DFT results

Task: estimate the r2SCAN result for Mo<sub>2</sub>InO<sub>7</sub>F (space group P2/c, #13).
Answer: B/G 2.35, longitudinal speed of sound 5.83 km s⁻¹, shear sound velocity 3.04 km s⁻¹, average sound speed v<sub>avg</sub> 3.40 km s⁻¹, T<sub>D</sub> 425 K and theoretical minimum κ<sub>L</sub> 1.2 W/mK

Q: What does r2SCAN give for stannite-type SnFeCu<sub>2</sub>Se<sub>4</sub>?
A: The B/G is 2.62, the longitudinal speed of sound is 4.17 km s⁻¹, the shear sound velocity is 2.10 km s⁻¹, the average sound speed v<sub>avg</sub> is 2.35 km s⁻¹, the T<sub>D</sub> is 246 K and the theoretical minimum κ<sub>L</sub> is 0.58 W/mK.

Q: What does r2SCAN give for Zn<sub>4</sub>ZrSc (space group Immm, #71) (remark: metallic, and in good metals electrons carry most of the heat)?
A: The B/G is 1.49, the longitudinal speed of sound is 5.37 km s⁻¹, the shear sound velocity is 3.20 km s⁻¹, the average sound speed v<sub>avg</sub> is 3.54 km s⁻¹, the T<sub>D</sub> is 409 K and the theoretical minimum κ<sub>L</sub> is 0.99 W/mK.

Task: estimate the r2SCAN result for MnMgSi (space group P4/nmm, #129) (remark: metallic, and in good metals electrons carry most of the heat).
Answer: B/G 1.47, longitudinal speed of sound 6.16 km s⁻¹, shear sound velocity 3.68 km s⁻¹, average sound speed v<sub>avg</sub> 4.07 km s⁻¹, T<sub>D</sub> 474 K and theoretical minimum κ<sub>L</sub> 1.2 W/mK

Task: estimate the r2SCAN+rVV10 result for InHg<sub>2</sub>AgSe<sub>4</sub> (space group Cm, #8).
Answer: B/G 3.71, longitudinal speed of sound 2.97 km s⁻¹, shear sound velocity 1.32 km s⁻¹, average sound speed v<sub>avg</sub> 1.49 km s⁻¹, T<sub>D</sub> 146 K and theoretical minimum κ<sub>L</sub> 0.34 W/mK

Task: estimate the r2SCAN result for AuIn5S8 (space group F-43m).
Answer: B/G 3.44, longitudinal speed of sound 4.46 km s⁻¹, shear sound velocity 2.04 km s⁻¹, average sound speed v<sub>avg</sub> 2.30 km s⁻¹, T<sub>D</sub> 241 K and theoretical minimum κ<sub>L</sub> 0.59 W/mK

Task: estimate the r2SCAN result for Al<sub>2</sub>Ho<sub>3</sub> (space group P4<sub>2</sub>/mnm, #136) (remark: metallic, and in good metals electrons carry most of the heat).
Answer: B/G 1.55, longitudinal speed of sound 4.07 km s⁻¹, shear sound velocity 2.40 km s⁻¹, average sound speed v<sub>avg</sub> 2.66 km s⁻¹, T<sub>D</sub> 270 K and theoretical minimum κ<sub>L</sub> 0.57 W/mK

Q: What does r2SCAN+rVV10 give for Al<sub>2</sub>MgBa<sub>2</sub>As<sub>4</sub> (space group C2/m, #12)?
A: The B/G is 1.73, the longitudinal speed of sound is 4.35 km s⁻¹, the shear sound velocity is 2.49 km s⁻¹, the average sound speed v<sub>avg</sub> is 2.77 km s⁻¹, the T<sub>D</sub> is 280 K and the theoretical minimum κ<sub>L</sub> is 0.60 W/mK.

Task: estimate the r2SCAN result for SnK<sub>2</sub>P<sub>2</sub>O<sub>7</sub> (space group P2<sub>1</sub>/c, #14).
Answer: B/G 1.75, longitudinal speed of sound 4.18 km s⁻¹, shear sound velocity 2.38 km s⁻¹, average sound speed v<sub>avg</sub> 2.64 km s⁻¹, T<sub>D</sub> 312 K and theoretical minimum κ<sub>L</sub> 0.78 W/mK

Task: estimate the r2SCAN result for Zn<sub>8</sub>HfSc<sub>3</sub> (space group P3m1, #156) (remark: metallic, and in good metals electrons carry most of the heat).
Answer: B/G 1.54, longitudinal speed of sound 5.09 km s⁻¹, shear sound velocity 3.00 km s⁻¹, average sound speed v<sub>avg</sub> 3.33 km s⁻¹, T<sub>D</sub> 390 K and theoretical minimum κ<sub>L</sub> 0.96 W/mK

Q: What does r2SCAN give for Au<sub>2</sub>PdHf (space group Pmmn, #59) (remark: metallic, and in good metals electrons carry most of the heat)?
A: The B/G is 3.25, the longitudinal speed of sound is 3.88 km s⁻¹, the shear sound velocity is 1.81 km s⁻¹, the average sound speed v<sub>avg</sub> is 2.04 km s⁻¹, the T<sub>D</sub> is 235 K and the theoretical minimum κ<sub>L</sub> is 0.63 W/mK.

Task: estimate the r2SCAN result for Ba2Pd6ZnIn (space group R-3) (remark: metallic, and in good metals electrons carry most of the heat).
Answer: B/G 4.46, longitudinal speed of sound 3.52 km s⁻¹, shear sound velocity 1.46 km s⁻¹, average sound speed v<sub>avg</sub> 1.66 km s⁻¹, T<sub>D</sub> 175 K and theoretical minimum κ<sub>L</sub> 0.45 W/mK

Q: What does r2SCAN+rVV10 give for SrBa<sub>2</sub>S<sub>3</sub> (space group Immm, #71)?
A: The B/G is 1.68, the longitudinal speed of sound is 4.60 km s⁻¹, the shear sound velocity is 2.65 km s⁻¹, the average sound speed v<sub>avg</sub> is 2.94 km s⁻¹, the T<sub>D</sub> is 279 K and the theoretical minimum κ<sub>L</sub> is 0.56 W/mK.

Q: What does r2SCAN+rVV10 give for In<sub>5</sub>Ba<sub>2</sub>As<sub>5</sub> (space group Pnma, #62)?
A: The B/G is 1.67, the longitudinal speed of sound is 3.77 km s⁻¹, the shear sound velocity is 2.18 km s⁻¹, the average sound speed v<sub>avg</sub> is 2.41 km s⁻¹, the T<sub>D</sub> is 236 K and the theoretical minimum κ<sub>L</sub> is 0.49 W/mK.

Q: What does r2SCAN give for Pd<sub>2</sub>GdO<sub>4</sub> (space group I4<sub>1</sub>/a, #88) (remark: metallic, and in good metals electrons carry most of the heat)?
A: The B/G is 2.81, the longitudinal speed of sound is 5.44 km s⁻¹, the shear sound velocity is 2.67 km s⁻¹, the average sound speed v<sub>avg</sub> is 3.00 km s⁻¹, the T<sub>D</sub> is 389 K and the theoretical minimum κ<sub>L</sub> is 1.1 W/mK.

Task: estimate the r2SCAN result for Sc<sub>3</sub>YO<sub>6</sub> (space group P2<sub>1</sub>/m, #11).
Answer: B/G 1.99, longitudinal speed of sound 8.12 km s⁻¹, shear sound velocity 4.45 km s⁻¹, average sound speed v<sub>avg</sub> 4.96 km s⁻¹, T<sub>D</sub> 654 K and theoretical minimum κ<sub>L</sub> 1.9 W/mK

Q: What does r2SCAN+rVV10 give for MnSb<sub>2</sub>Te<sub>4</sub> (space group C2/m, #12)?
A: The B/G is 2.10, the longitudinal speed of sound is 2.74 km s⁻¹, the shear sound velocity is 1.48 km s⁻¹, the average sound speed v<sub>avg</sub> is 1.65 km s⁻¹, the T<sub>D</sub> is 156 K and the theoretical minimum κ<sub>L</sub> is 0.32 W/mK.

Task: estimate the r2SCAN+U result for ZnCeB<sub>5</sub>O<sub>10</sub> (space group P2<sub>1</sub>/c, #14).
Answer: B/G 2.16, longitudinal speed of sound 7.68 km s⁻¹, shear sound velocity 4.11 km s⁻¹, average sound speed v<sub>avg</sub> 4.59 km s⁻¹, T<sub>D</sub> 650 K and theoretical minimum κ<sub>L</sub> 2.0 W/mK

Task: estimate the r2SCAN result for Ca2Pt2Ge (space group C2/c) (remark: metallic, and in good metals electrons carry most of the heat).
Answer: B/G 2.24, longitudinal speed of sound 3.98 km s⁻¹, shear sound velocity 2.11 km s⁻¹, average sound speed v<sub>avg</sub> 2.35 km s⁻¹, T<sub>D</sub> 254 K and theoretical minimum κ<sub>L</sub> 0.60 W/mK

Q: What does r2SCAN give for Al<sub>3</sub>IrSc<sub>4</sub> (space group Pmmm, #47) (remark: metallic, and in good metals electrons carry most of the heat)?
A: The B/G is 1.90, the longitudinal speed of sound is 5.71 km s⁻¹, the shear sound velocity is 3.18 km s⁻¹, the average sound speed v<sub>avg</sub> is 3.54 km s⁻¹, the T<sub>D</sub> is 399 K and the theoretical minimum κ<sub>L</sub> is 0.96 W/mK.

Q: What does r2SCAN give for Mg2AlCr3S8 (space group R-3m)?
A: The B/G is 2.35, the longitudinal speed of sound is 6.69 km s⁻¹, the shear sound velocity is 3.49 km s⁻¹, the average sound speed v<sub>avg</sub> is 3.90 km s⁻¹, the T<sub>D</sub> is 437 K and the theoretical minimum κ<sub>L</sub> is 1.1 W/mK.

Q: What does r2SCAN give for NbDySr<sub>2</sub>O<sub>6</sub> (space group P2<sub>1</sub>/c, #14)?
A: The B/G is 1.90, the longitudinal speed of sound is 6.40 km s⁻¹, the shear sound velocity is 3.56 km s⁻¹, the average sound speed v<sub>avg</sub> is 3.97 km s⁻¹, the T<sub>D</sub> is 489 K and the theoretical minimum κ<sub>L</sub> is 1.3 W/mK.

Task: estimate the r2SCAN+rVV10 result for BS (space group R3m).
Answer: B/G 1.28, longitudinal speed of sound 6.94 km s⁻¹, shear sound velocity 4.30 km s⁻¹, average sound speed v<sub>avg</sub> 4.74 km s⁻¹, T<sub>D</sub> 589 K and theoretical minimum κ<sub>L</sub> 1.5 W/mK

Q: What does r2SCAN+rVV10 give for SnSbBS4 (space group P21)?
A: The B/G is 1.65, the longitudinal speed of sound is 3.14 km s⁻¹, the shear sound velocity is 1.82 km s⁻¹, the average sound speed v<sub>avg</sub> is 2.01 km s⁻¹, the T<sub>D</sub> is 210 K and the theoretical minimum κ<sub>L</sub> is 0.46 W/mK.